Compound, Space group, Case, Method, Remark, Result, experiment
ordered ZrAl₀.₅In₀.₅, Pmmm, -, LAK, -, formation energy -0.40 eV per atom, -
Ga1 Pt2 Si1 Zn4, P6̄m2, -, DFT (PBEsol), -, density of states within about 0.2 eV of the Fermi level 0.165 states/eV per atom; shear modulus (Hill average) 49.76 GPa; Young's modulus (Hill average) 133.8 GPa; elastic constant C11 246.6 GPa; elastic constant C12 160.0 GPa; elastic constant C13 55.76 GPa, -
N4 Nb1 Ti1 Zr2, I4/mmm, -, DFT (PBEsol), -, lowest optical phonon at the zone centre (negative if imaginary) 168.4 cm⁻¹, -
As1 Ba2 F2 Sb1 Zn2, P4mm, "ε_[100] = -1%, uniaxial", r2SCAN+rVV10, doubtful: the gap is so narrow that the bands may be crossed or inverted, theoretical smallest direct gap 0.097 eV, -
ordered In₂Si₁.₅Ge₀.₅O₇, P1, -, DFT (PBEsol), doubtful: the cell isn't fully relaxed, mean electron effective mass 0.32 electron masses, -
Fr1 O2 Y1, P6₃/mmc, -, DFT (PBEsol), -, hole mass (harmonic mean over directions) 0.799 m_e; shear modulus (Hill average) 42.14 GPa; Young's modulus (Hill average) 108.8 GPa; elastic constant C11 191.1 GPa; elastic constant C12 59.25 GPa, -
ordered Cd₀.₂Hg₀.₄Mg₀.₄Te, R3m, -, DFT (r2SCAN), -, density 5.730 g/cm³; mean distance to the nearest neighbour 2.822 Å; lattice constant a 4.619 Å; lattice constant c 56.47 Å; mean distance from the Mg site to its 4 nearest neighbours 2.809 Å, -
AlB2-type NbB2, P6/mmm, +1.6% biaxial strain in the (10-10) plane, DFT (r2SCAN), without LO-TO splitting, highest zone-center phonon frequency 805 cm⁻¹, -
ilmenite CdSnO₃, R3̄, "ε_[112̄0] = -1.5%, uniaxial", GW (G0W0 from PBE), -, theoretical smallest direct gap 2.416 eV, "unstrained CdSnO3 (ilmenite, R-3): band gap = 3.07 eV"
Sc2 Se3, C2/c, lattice parameters set to Sc₂S₃ values, DFT (r2SCAN), -, theoretical band gap 0.38 eV, unstrained Sc2 Se3 (Fddd): band gap = 2.13 eV
Ni1 Si2 V2, P4/mbm, lattice parameters set to Ti₂NiSi₂ values, DFT (PBEsol), -, density of states within about 0.2 eV of the Fermi level 0.965 states/eV per atom, -
CoPdNi4, Cmmm, -, BLYP, -, net magnetic moment 0.76 μB per atom, -
Cs4Cu4Te3Se, Cm, -4.5% uniaxial strain along [100], DFT (r2SCAN), -, lowest optical phonon at the zone centre (negative if imaginary) 15.59 cm⁻¹; mean electronic relative permittivity 4.231; long-wavelength refractive index (mean over directions) 2.057, -
ordered Mg₀.₄Zn₀.₆S₀.₆Se₀.₄, R3m, -, PET-OMat-S (machine-learned potential), -, volume 22.8 Å³ per atom, -
LiYTe2, P-3m1, -, SG4, -, elastic Debye temperature 239.9 K, -
Ta3Sn2PbSe6, P-62m, -, hybrid DFT (HSE06), -, volume 23.8 Å³ per atom, -